Crystal; Case; Theory; Remark; Shortest Ti–N bond length [Å]; Distance from Ti to its farthest bonded N neighbor [Å]; Ti–N bond length to the adsorbate [Å]
bare TiN(100); "surface Ti atom (bonded to 5 N, and to N of the adsorbate; 0.1 Å above the adsorbate-free surface's top heavy atom; one of 4 alike) beside the adsorbed product of the step Hf(NMe2)3* → Hf(NMe2)2* + NMe2* (earlier: Hf(NMe2)4 dissociates at its bond to NMe2), coverage 0.86 per nm²"; r2SCAN+rVV10; "the program warned about the relaxation's electronic state; the product may have lower forms"; 2.05; 2.25; 2.49